- AlLaNi (space group #14): r2SCAN average imaginary part of the interband relative permittivity (800–2500 nm) 35
- B3Ni7 (space group #186): r2SCAN C11 347 GPa, C12 189 GPa, C13 208 GPa, C33 296 GPa, C44 85.0 GPa